formula & space group & case & theory & shortest P–Te bond length, q = 0 [Å] & P displacement from the ideal lattice site, charge state 0 [Å] \\
\hline
BiSbTe3 & P2/m & P on Sb's site, an ordered alloy & HSE06 & 2.54 & 0.35 \\